Compound & Symmetry & Case & Theory & Remark & Result \\
\hline
NiTeO4 & Imma & - & HISS & not the ground state & net magnetic moment μ 0.33 μ_B/atom \\
CuIr4Pd3 & C222 & - & DFT-HSE06 & - & density of electronic states g(E) within roughly 0.4 eV on either side of the Fermi level 0.612 states/eV per atom; G_VRH 122.0 GPa; Young's modulus E in the Hill approximation 320.1 GPa; maximum phonon frequency at Γ (simulation cell) 251.2 cm-1; mixing enthalpy with respect to I41/amd IrCu and I41/amd IrPd -31.30 meV per atom; Poisson's ratio (Hill) 0.312 \\
Cu3Si2 & R-3m & (0001) surface, 9.8 Å thick layer & DFT-PBEsol & - & calculated band-gap energy 0.00 eV \\
CoCuNiO4 & Imma & - & PBEsol+U & - & calculated max. energy gap near E_F 0.289 eV; calculated ε(lowest unoccupied) − ε(highest occupied) 0.289 eV \\